Simulation summary

r2SCAN run on N1 Nb2 (#162), additional atom of chromium, on a N site, having kicked out the N atom finished: Bader charge of Cr = -0.69 e, magnetic moment of Cr = 0 μB, relaxation volume = 15.3 Å³, shortest Cr-N distance = 2.15 Å, shortest Cr-Nb distance = 2.35 Å
r2SCAN run on Si1 Ti1 (#62), vacancy-mediated migration of Cr, on the Ti site, paired with a V_Ti, axes b < c < a finished: Bader charge of Cr (in the lowest state) = 0.66 e, magnetic moment of Cr (in the lowest state) = 2.51 μB, relaxation volume (in the lowest state) = -4.8 Å³, shortest Cr-Si distance (in the lowest state) = 2.52 Å, shortest Cr-Ti distance (in the lowest state) = 3.21 Å
r2SCAN run on ZrN (Fm-3m), Cr on Zr's site at the coherent twin boundary through the cations on (111) finished: Bader charge of Cr (on the site nearest the fault plane) = 1.08 e, distance from Cr to its nearest atom (on the site nearest the fault plane) = 2.182 Å, Bader charge of Cr (far from the fault) = 1.51 e, distance from Cr to its nearest atom (far from the fault) = 2.198 Å, relaxation volume (far from the fault) = -5.0 Å³